1T-ZrS2 (space group #164), fluorine replacing sulfur / HSE06 hybrid DFT (remark: further charges may be stable) / (+/0) thermodynamic transition level above the valence band edge 1.66 eV / (+/0) thermodynamic transition level below the conduction band edge 0.02 eV
MgCu2-type BaPd2(110) slab, outermost layer Pd, subsurface BaPd and, on the other side, outermost layer BaPd, subsurface Pd / r2SCAN meta-GGA / surface energy γ̄ (mean of top and bottom surfaces) 1.05 J m⁻² / average tensile surface stress (τ11 + τ22)/2 0.6 N/m
β-Ga2O3 (space group #12), complex of lithium replacing gallium and hydrogen in an interstitial position / HSE06 hybrid DFT (remark: the host may rearrange around Li_Ga–H_i(+2)) / binding energy of the complex (isolated defects minus complex) for Li_Ga^{+} + H_i^{+} -> (Li_Ga-H_i)^{2+} 0.42 eV
Zr8ON2 (space group C2/m), (110) surface, ending in half a plane of O over Zr / r2SCAN meta-GGA / surface formation energy 2.02 J m⁻²
RhGeTe3 (space group #148), tellurium-site vacancy, in the growth that favours it most / r2SCAN+rVV10 with HSE06 band edges / E_form (EF at midgap) 1.97 eV
TiCu2(001) slab (space group #63), outermost layer TiCu2, subsurface TiCu2 / r2SCAN meta-GGA / half the trace of the surface stress tensor (tensile positive) 2.4 N/m
Au3F8(10-1) slab (space group #14), outermost layer F, subsurface AuF2, F and Au / r2SCAN+rVV10 / unoccupied surface-state position below the conduction band edge 0.10 eV / half the trace of the surface stress tensor (tensile positive) 0.1 N/m
CeNiSn (space group #62) / r2SCAN meta-GGA / size of the spin moment per cerium atom with spin-orbit interaction included 0.85 μB
ZrCr2(001) slab (space group #141), outermost layer 2 Cr, subsurface Zr / r2SCAN meta-GGA / electron work function 3.67 eV
BaIrP(111) slab (space group #198), outermost layer half a plane of Ba, subsurface P / r2SCAN meta-GGA / electron work function 2.90 eV
Sn2TeSe6 (space group C2/m), Fe on Sn's site, in the growth that favours it most / r2SCAN+rVV10 with HSE06 band edges (remark: further charges may be stable) / E_form (EF at midgap) 0.69 eV
AgScSe2 (space group P-3m1), Sc on Ag's site / r2SCAN with HSE06 band edges (remark: further charges may be stable) / E_ZPL (hole capture, initial charge +1) 1.10 eV / Franck–Condon shift for hole capture at charge +1 0.23 eV / average phonon energy ⟨ħω⟩ for hole trapping at a defect of charge +1 26 meV / Huang–Rhys factor S (lower bound, hole capture, q = +1) 8.7 / classical activation energy for non-radiative capture of a hole by the defect with charge +1 0.82 eV / luminescence peak if a centre of charge +1 captures a hole radiatively 0.87 eV